DFT results

InP(100)-(2×2), ending in P dimers with one H each, etch step *PH + HI(g) → I (on 1 P) + *PH-H (HI splitting its H-I bond), 1.39 nm² surface cell by r2SCAN+rVV10 → length of the new P-H bond in the product 1.42 Å